Crystal & Symmetry & Method & Remark & ΔH$_{mix}$ relative to Cd$_{4}$SSe$_{2}$Te (Amm2) and Zn$_{4}$SSe$_{2}$Te (Amm2) [meV atom⁻¹] \\
\hline
ordered Zn$_{0.5}$Cd$_{0.5}$S$_{0.25}$Se$_{0.5}$Te$_{0.25}$ & Amm2 & vdW-DF-C09 & doubtful: it includes the strain energy of another functional's geometry & 11.53 \\